Ba2AgO2Cl2 in I4/mmm by isotropic Eliashberg theory in r2SCAN -> isotropic Eliashberg Tc 0.0 K
Na5HP2O8 in No. 6 by DFT-r2SCAN -> calculated density 2.49 g/cm³, cohesive energy 4.55 eV atom⁻¹
Lu2RuZn in P4/mmm by DFT-r2SCAN -> formation energy -0.47 eV atom⁻¹
MgLaSb2 in No. 129 by r2SCAN+rVV10 -> volume 27.9 Å³ per atom
Y4SiS3 in I4/mmm by PBEsol with the coupling to phonons -> electronic heat capacity coefficient γel 7.77 mJ/(mol K²)
Li2Si5O11 in C2 by r2SCAN+rVV10 -> volume 13.5 Å³ per atom
InCsS2 in No. 15 by r2SCAN+rVV10 -> maximum phonon frequency ω_max at the Gamma point (no NAC) 346 1/cm, dominant Raman peak position (120–400 cm⁻¹ window) 319 1/cm, differential Raman cross-section per unit volume of the most intense peak between 120 and 400 cm⁻¹ 688.2 10⁻⁹ per cm and steradian, total Raman efficiency S_tot in the 120–400 cm⁻¹ window without LO lines 1195.2 10⁻⁹ per cm and steradian, peak area of the strongest Raman mode in the 120–400 cm⁻¹ region normalized to the area of the entire spectrum 46 %
PbP in No. 164 by DFT (LDA) -> formation energy 0.11 eV atom⁻¹
Li2SbO(BO3) in Cc by DFT-r2SCAN -> net magnetic moment μ 0.00 μB/atom
In2AgS3Cl in No. 44 by DFT-r2SCAN -> volume 23.4 Å³ per atom
Ga2LiSbSe2 in No. 119 by DFT-HSE06 -> net magnetic moment μ 0.00 μB/atom
TcW5Ti2 in No. 123 by DFT-r2SCAN -> formation energy -0.17 eV atom⁻¹